Calculated properties

CsCl-type ZnEr by PBEsol → net magnetic moment μ 1.20 μB/atom